First-principles data

crystal; space group; system; method; remark; ΔEf [eV]
Ga3 Nb3 Sb3 Ti7; P-62m, hexagonal; neutral point defect V_Ti (15-fold site), 32-atom cell, from the pure elements; HSE06; doubtful: it includes the strain energy of another functional's geometry; 1.74
C1 Fe2 Ge2 Sc1 Y1; Cm, monoclinic; neutral point defect Fe_C, 28-atom cell, from the pure elements; r2SCAN+rVV10; -; 3.46